Simulation summary

bare (0001)-oriented cobalt surface, surface Co atom (bonded to 9 Co, and to Hf of the adsorbate; 0.2 Å below the adsorbate-free surface's top heavy atom) beside intact adsorbed HfBr4, coverage 1.19 per nm² by PBEsol ΔSCF on r2SCAN+rVV10 geometries (remark: its lab check passed, but had no case like this; about the mean of a spin-split line) => Co 2p3/2 BE shift from the substrate signal 0.08 eV
Sn at the coincidence interface of Ir(111) with Ta-terminated WC-type TaN(0001), one solute atom per 1.02 nm², matched at 16:13 surface cells, rotated by 13.9°, TaN strained by 2.7% and 2.7% by RPBE (remark: the same calculation in r2SCAN missed its lab check; an idealized interface, with no sites tried inside the TaN; the conductor would break within itself first) => ΔW_sep per solute atom (Rice-Wang), solute on the Ir fracture surface, negative for embrittlement -1.75 eV
bare, unpassivated (10-10) AlN, Co atom (in C12H10Co2O6; bonded to 5 C, and to Al of the surface) of reacted dicobalt hexacarbonyl tert-butylacetylene (rearranged), coverage 0.59 per nm² by r2SCAN ΔSCF on r2SCAN+rVV10 geometries (remark: not checked against measurements; other products may be lower; less sure, as electrons probably drifted into a level that the hole pulls down; less sure for a transition metal in a compound) => core-level Co 2p3/2 binding-energy shift (relative to Co bonded to 5 C and Co in gaseous CCTBA) -1.03 eV, final-state (screening) part of the Co 2p3/2 shift (relative to Co bonded to 5 C and Co in gaseous CCTBA) -1.09 eV
reaction of H2O2 with GeH(SiH3)2–OH (model compound for SiGe) in water that cleaves the Ge–O linkage but not the reagent's O–O bond, 3 further explicit waters, etchant at 1 mol/L, direct path with no adduct by LC-ωPBE-D3(BJ)/SMD//B3LYP-D4 (remark: this method missed its lab check) => ΔG‡ at 25 °C (maximum rise in G from the reactants or any prior minimum) 86.8 kJ mol⁻¹, per-bond log10 TST rate (rate in s⁻¹) for 1 M etchant at T = 25 °C -2.4
monolayer HfS2 supported by a polar CuGaP2Se6 monolayer, √3×√3 on 1×1 cells, rotated by 30°, the polar layer strained to fit, the polar layer's dipole towards HfS2, which lies on its side with the Cu by optB86b-vdW (remark: not checked against measurements; the polarity is only the starting one, as the polar layer doesn't keep both) => out-of-plane electrostatic potential difference Δφ, vacuum above minus below 0.141 V
a-ZrSiO4, reaction Zr-O + NH3 → Zr-NH2 + H-O of one molecule with one Zr-O bond, at one 1.98 Å bond picked for a low transition state, with the attacked Zr bonded to 6 O, and the leaving O to 2 Zr at an angle of 103° to the bond by PBE0-D3(BJ) on r2SCAN+rVV10 geometries (remark: a learned potential made the glass) => theoretical electronic gap of the cell at k = 0 before the gas molecule enters 6.17 eV, theoretical Γ–Γ gap of the periodic cell at the reactant-complex geometry 6.17 eV
wurtzite GaN (P63mc, no. 186), Cu_Ga center, neutral, 2 unpaired electrons by HSE06 (partly with r2SCAN force constants) + T-matrix (remark: not checked against measurements; leaves out scattering by the defect's spin or reorientation; rough, as its electronic state depends on the k-points) => lowest frequency of resonant phonon scattering, identified from phase shifts, sharp or broad 7.5 THz
rutile SnO2(110) hydroxylated to 4.7 terminal OH and 4.7 bridging OH per nm², surface O atom (bonded to H and Sn, and to Al of the adsorbate; donating an H bond to O; 0.1 Å above the adsorbate-free surface's top heavy atom) beside the adsorbed product of the step O-H* + AlMe3 → O-AlMe2* + CH4, coverage 0.78 per nm² by HSE06 ΔSCF on r2SCAN+rVV10 geometries (remark: its lab check passed, but had no case like this; the product may have lower forms) => O 1s core-level binding energy (CLBE, from the surface's pre-adsorption vacuum level, aligned to one measured peak) 537.50 eV, O 1s BE shift from the substrate signal 1.47 eV
interstitial H near the interface of SiO2 on the polar faces of Al0.25Ga0.75N, 2.6 Å into the Al0.25Ga0.75N from interface 2, the N face, (000-1), of Al0.25Ga0.75N against SiO2, bonded to 1 N at charge +1, bonded to 3 Al at charge -1 by DFT (r2SCAN) (remark: one site in one model; shallow levels aren't counted; its depth differs with its charge) => stable charge state q at E_F = E_V (Al0.25Ga0.75N) 1 e, stable defect charge state at E_F = E_C of Al0.25Ga0.75N -1 e
tetragonal (P42/nmc) HfO2 with La on 12.5% of the cation sites and F on 6.25% of the anion sites, stress-free, one quasi-random Hf28La4O60F4 cell by DFT (r2SCAN) (remark: not checked against measurements; the tetragonal cell is distorted, and is tetragonal only on average) => mean high-frequency relative permittivity 4.57
interstitial molecular N2 in amorphous gallium zinc oxide (Ga:Zn = 5:1), at a site beside a void where it rests at charge 0 as an N2 molecule, with N bonded to no metal, and N bonded to no metal, Fermi level at the conduction band minimum, against N2 gas by DD-PBE0 (remark: a learned potential made the glass; not checked against measurements; without dispersion; one site in one model) => defect formation energy, q = 0 1.55 eV
polar orthorhombic (Pca21) HfO2 with Sc on 6.25% of the cation sites and compensating vacancies on 1.56% of the O sites, clamped to the polar phase's (001) plane at -1% biaxial strain, in its own lowest orientation, one quasi-random Hf30Sc2O63 cell by r2SCAN+rVV10 (remark: not checked against measurements) => energy relative to the polar orthorhombic Pca2_1 film 0.0 meV per formula unit